Simulation summary

Compound  Space group  System  Method  Remark  Result
H-saturated Si(111) (one H per top Si) after 7.8 nm⁻² of exchange, Br replacing H  -  one impact of a neutral 25 eV Ar atom, perpendicular incidence, target point 0.1 Å from the highest Si, line 0.10 Å from Br lying 2.2 Å above the top and 0.10 Å from Si lying at the top, substrate at 0 K  PBEsol on r2SCAN geometries  not checked against measurements; one trajectory, not a mean  post-impact energy of the relaxed slab and all species leaving it, kinetic energy excluded, with respect to the original slab and the isolated projectile 5.67 eV
balanced reaction W(CH3)6(g) + 3 CH3CH2OH(g) ⟶ W(s) + 6 CH4(g) + 3 CH3CHO(g)  -  -  CCSD(T) with measured sublimation enthalpies  -  ΔH(298 K) of reaction -5.17 eV
rutile GeO2  P4_2/mnm, no. 136  Ag interstitial  DD-RSH-CAM  a lower state may be missing; this method missed its lab check on levels  0–0 transition energy for hole capture starting from charge state +1 2.67 eV; lattice relaxation energy for hole capture by the +1 charge state 1.61 eV; mean energy of the phonons coupled to hole capture by a centre of charge +1 61 meV; classical hole capture barrier from the configuration coordinate diagram (initial charge +1) 0.18 eV; vertical emission energy for radiative hole capture by the +1 state 1.07 eV; 300 K emission peak width (FWHM) for capture of a VBM hole by the +1 charge state 0.81 eV
baddeleyite-type HfO2  -  F–S complex (F_{i}–S_{O}), charge 0, spin 1/2, on the O site with 3 Hf at a mean 2.08 Å, about C1 symmetry, nucleus: S with 3 O at 2.24 to 2.53 Å, 4 Hf at 2.45 to 2.64 Å and 1 F at 2.54 Å, part of the defect and with the most spin  HSE06  this charge is never the stable one; the isotropic part lacks core polarization  ³³S A-tensor eigenvalue with the smallest absolute value -33.0 MHz; ³³S HFC tensor principal component (intermediate in magnitude) -33.6 MHz; ³³S HFC tensor principal component (largest in magnitude) 144 MHz
amorphous In-Zn-O with In:Zn = 2:1  -  Zn atom (bonded to 4 O at 1.89 to 2.04 Å), sample 5, generated by quenching, no defect introduced  LAK on r2SCAN geometries  such values missed their lab check; a learned potential made the glass  ⁶⁷Zn NMR quadrupolar coupling parameter C_Q 44.6 MHz
SrTiO3 perovskite with 2 Er on Ti sites and 1 oxygen vacancy per 8 f.u.  -  most stable configuration found, fully relaxed, P1 symmetry, pseudocubic a ≤ b ≤ c  LDA  the same calculation in PBEsol on the r2SCAN+rVV10 structure missed its lab check  optical dielectric constant along the a axis 5.03; ε∞ (E ∥ b) 5.17; clamped-ion dielectric constant in the c direction 4.84
amorphous In-Ga-Zn oxide (In:Ga:Zn = 1:4:1)  -  O atom (neighbours Ga at 1.85 Å (which has 5 O), Ga at 1.87 Å (4 O), In at 2.27 Å (6 O)), defect-free, quenched sample 3, 1 eV broadening, energy scale calibrated to ZnO's measured peak  r2SCAN with half a core hole  such values missed their lab check; a learned potential made the glass  oxygen K-edge photoabsorption onset (defined by σ reaching 0.25 Mb) 532.04 eV; spectral centroid Ec of the oxygen K-edge absorption in the range 528 to 548 eV 538.94 eV; oxygen K-shell absorption peak energy Ep (only peak) 535.9 eV
diffusion of the interstitial B along the Σ11 (113)[1-10] symmetric tilt grain boundary in L12 Al3Sc  -  -  PBEsol  not checked against measurements  diffusion barrier along [1-10] 1.68 eV; diffusion barrier along [33-2] 2.43 eV; minimum migration barrier over directions, relative to the bulk value 0.04 eV; migration barrier in the easiest direction minus the bulk's, plus the segregation energy -1.44 eV
substitutional Mn on the Al sublattice at the Σ9 (221)/[1-10] STGB in CsCl-type RuAl  -  one solute per 0.80 nm² of boundary area  RPBE  not checked against measurements  E_seg at the most stable segregation site, relative to a substitutional site in bulk RuAl (negative if bound) 0.02 eV
hexagonal BN  -  vacancy–Mg complex (V_{B}–Mg_{B}), defect charge -2, lattice constants taken from experiment  r2SCAN  -  2-atom average of the N net atomic charge (Bader) at 3.4 Å from the defect center -2.24 e; 2-atom average of the B net atomic charge (Bader) at 3.6 Å from the defect center 2.21 e; 2-atom average of the N net atomic charge (Bader) at 3.6 Å from the defect center -2.21 e
the reaction Ni(Me-amd)2(g) + Si2H6(g) → NiSi2(s) + 2 CH3NC(CH3)NCH2(g) + 4 H2(g)  -  Me-amd: N,N'-dimethylacetamidinate  ωB97M(2) with measured sublimation enthalpies and rev-vdW-DF2's formation energy of the solid  the same calculation in ωB97M-V missed its lab check  ΔH(298 K) of reaction 0.67 eV
orthorhombic ZrSi2  Cmcm, no. 63  C49 (axes c < a < b), relaxed uniaxial tension in the [001] direction  RPBE  -  true stress at 1% elongation 2.24 GPa; true stress at 2.5% elongation 5.45 GPa; true stress at 5% elongation 10.1 GPa; true stress at 7.5% elongation 13.4 GPa
bare monoclinic ZrO2(-111)  -  reaction SiH3(NiPr2) → SiH3* + NiPr2* (dissociative adsorption), cell area 1.33 nm²  r2SCAN+rVV10  -  ΔE_ZPE for the forward barrier from the adsorbed state -0.01 eV; ΔZPE‡ relative to the separated reactants 0.01 eV; ΔZPE of adsorption prior to reaction 0.02 eV; ΔZPE_rxn (separated reactants → product) 0.03 eV
Hf0.5Zr0.5O2:Gd,Si (P21/c monoclinic), Gd on 12.5% and Si on 6.25% of cation sites, compensating vacancies on 3.12% of O sites  -  cell and ions relaxed to zero stress, single Hf13Zr13Gd4Si2O62 SQS cell  r2SCAN+rVV10  -  average transverse effective charge Z*T of Gd 3.96 e; average transverse effective charge Z*T of Hf 5.10 e; average transverse effective charge Z*T of Zr 5.17 e; average transverse effective charge Z*T of Si 3.92 e; average transverse effective charge Z*T of O -2.53 e
hexagonal La2O3  P-3m1, no. 164  Y–Si complex (Y_{La}–Si_{La}), charge +1, C1 but nearly Cs symmetry, local vibrational mode: the highest of 4, mainly a stretch of O-Si  r2SCAN  its lab check passed, but had no case like this  isotopic shift Δν in the harmonic approximation (³⁰Si relative to ²⁸Si at the Si atom of the defect) -13.7 cm⁻¹; ¹⁶O → ¹⁸O isotope shift of the harmonic frequency for an O atom 1.64 Å from the defect Si atom -18.0 cm⁻¹
Nb_4 cluster on the clean Ta-terminated θ-TaN(0001) surface  -  non-reacted adsorption configuration  PBEsol  the same calculation in r2SCAN+rVV10 missed its lab check  flat-lying to heaped or upright conversion energy 1.19 eV
beta-Ga2O3  C2/m, no. 12  Fe–Cl complex (Fe_{Ga}–Cl_{O}), lowest-energy structure taken separately for each charge  r2SCAN  not checked against measurements  relaxation volume of the defect with charge 0 13.5 Å³
amorphous CaMgSi2O6  -  one He atom, at one cell's lowest site, centred 2.6 Å from the nearest atom of the undisturbed glass, closest contact He to O 2.65 Å  rev-vdW-DF2 on r2SCAN+rVV10 geometries  not checked against measurements; a learned potential made the glass  solution energy (relative to the free gas, negative if bound) 0.04 eV
Ti(CH3CH(CH3)O)4 adsorbed on Si/Ti-terminated C54-TiSi2(131) (axes a < b < c)  -  -  RPBE//rev-vdW-DF2  the same calculation in rev-vdW-DF2 missed its lab check  adsorption energy E_ads (negative = bound) -1.05 eV; E_form using solid Ti and CH4, H2O and H2 gases as references 5.71 eV
In–P bond scission in In(OH)2(H2O)-PH2, a molecular model of InP, via acidic hydrolysis with H3O⁺ in water  -  no extra explicit H2O, [etchant] = 1 M, hydrolytic pathway  r2SCAN-D4/SMD//B3LYP-D4  this method missed its lab check; in ωB97M-V/SMD it lies below a neighboring minimum, so is no barrier from that side; includes the metal's uptake of water; the metal may hold too few waters; with so few waters the separated reactants lie too high, so the etchant seems too reactive  ΔG_TS2 relative to the free reactants (In-P breaking, T = 25 °C) -23.7 kJ/mol
bare Ag(111) facet  -  reaction N2H4 → NHNH2* + H* (dissociative adsorption), 1.15 nm² supercell  transition-state theory on RPBE//r2SCAN+rVV10  r2SCAN+rVV10 missed its lab check on barriers  log10 of the reaction rate per free site in s⁻¹ from the gas at 1 Torr and 100 °C -18.4; log10 of the reaction rate per free site in s⁻¹ from the gas at 1 Torr and 200 °C -13.9; log10 of the reaction rate per free site in s⁻¹ from the gas at 1 Torr and 300 °C -10.8; log10 of the reaction rate per free site in s⁻¹ from the gas at 1 Torr and 400 °C -8.7
clean GaN(10-10) surface  -  O atom (in C4H10AlO; bonded to C and Al, and to Ga of the surface) of reacted AlMe2(OiPr) (split into C4H10AlO (on Ga and N) and CH3 (on Ga)), θ = 1.01 nm⁻²  HSE06 ΔSCF on r2SCAN+rVV10 geometries  its lab check passed, but had no case like this; other products may be lower  O 1s binding energy (referenced to the vacuum level of the adsorbate-free surface, calibrated to one measured line) 536.92 eV
bare SnO2 rutile (110)  -  etch step CF4(g) → CF3 (on 1 O) + F (on 1 Sn) (CF4 breaking its C-F bond), cell area 1.29 nm²  r2SCAN+rVV10  sensitive to the slab's thickness  ZPE(TS) − ZPE(adsorbed reactant) -0.03 eV; ZPE correction to ETS (referenced to the separated reactants) -0.01 eV; zero-point vibrational energy (ZPVE) correction to the pre-reaction adsorption energy 0.02 eV; ZPE(product) − ZPE(separated reactants) 0.02 eV
Hf solute at the bcc Mo Σ5 (001) twist grain boundary  -  one solute per 0.99 nm² of boundary area  PBEsol  only its sign in r2SCAN was checked against measurements  Δ(2γ_int) per solute atom in the Rice-Wang model, solute at its most stable site on either fracture surface (negative = embrittling) -0.40 eV
amorphous Ga-Zn-O with Ga:Zn = 2:1  -  O atom (bonded to 3 Ga at 1.87 to 1.92 Å) (the higher in coupling of 2 such), sample 7, generated by quenching, no defect introduced  r2SCAN with semicore states  such values missed their lab check; a learned potential made the glass  C_Q (e²qQ/h) of ¹⁷O 5.95 MHz
monoclinic ScAl7N8  Cm, no. 8  substitutional Sr on the Al site, chemically ordered alloy, 2a site, 4 N neighbors, mean bond length 1.91 Å, elemental reservoirs  HSE06  not checked against measurements  formation energy ΔEf with the Fermi level at the center of the bandgap 3.91 eV; q minimizing the formation energy E_f(q) at EF = Eg/2 above the VBM -1 e; defect formation energy at the valence band maximum (q = 0) 5.30 eV; defect formation energy at the valence band maximum (q = -1) 6.59 eV
reaction RhCp(CO)2* + H* → Rh(CO)2* + CpH* on Rh(211) precovered with 11.2 H per nm²  -  supercell area of 1.78 nm²  rev-vdW-DF2  the barrier may be too low, as DFT didn't follow the whole path; DFT didn't follow the whole path  Rh-C bond length in the transition state (breaking bond) 2.50 Å; length of the forming C-H bond in the transition state 1.54 Å; ν_imag of the transition state (magnitude, slab frozen) 787 cm⁻¹; net charge on the adsorbate at the saddle point (Bader partitioning) -0.30 e; ZPE(TS) − ZPE(reactant state) -0.03 eV
In-Ga-Zn oxide (amorphous, 3:1:2 metal atomic ratio)  -  O atom (bonded to 4 In; 2.93 Å from the defect) at an O vacancy holding one H (charge +1; as H on metal; the missing O was bonded to 3 In and 1 Ga; nearest metals Ga at 1.9 Å, In at 2.2 Å, In at 2.3 Å, In at 2.7 Å and Zn at 3.0 Å)  r2SCAN  such values missed their lab check; a learned potential made the glass  C_Q (e²qQ/h) of ¹⁷O -2.35 MHz; ηQ 0.45
gaseous W(OSi(NH2)3)Cl4  -  -  ωB97X-D3(BJ)  -  permanent electric dipole moment (μ) 7.65 D
hydroxylated α-cristobalite SiO2(101) (single silanols, 4.9 OH/nm²)  -  reaction O-AlMeCl* + OH → O-AlCl(CH2)* + H2O (hydrogen abstraction by a radical; following O-H* + AlMe2Cl → O-AlMeCl* + CH4; the grafted Al is bonded to one O and one OH of the surface), cell area 1.63 nm²  r2SCAN+rVV10  -  zero-point energy correction to the reaction energy (separated reactants to separated products) 0.00 eV
amorphous In-Ga-Zn oxide (In:Ga:Zn = 2:3:1)  -  Ga atom (bonded to 4 O at 1.81 to 1.92 Å), defect-free, quenched sample 7  LAK on r2SCAN geometries  such values missed their lab check; a learned potential made the glass  ⁷¹Ga quadrupole coupling C_Q (eQV_zz/h) 15.7 MHz
bare (111)-oriented iridium surface  -  C atom (in a molecule with no bond to the surface; bonded to 3 H and C; one of 4 alike) of intact adsorbed SiH3(NiPr2), θ = 0.98 nm⁻²  r2SCAN on r2SCAN+rVV10 geometries  at best metastable, as a reacted form is lower  ground-state Bader charge of C -0.06 e; final-state Bader charge of C, including the core-hole charge -1.11 e; increase in the adsorbate's Bader electron population with the core hole (an overestimate of the charge transfer) 0.30; initial-state C 1s CLS range over like atoms (max − min) 0.15 eV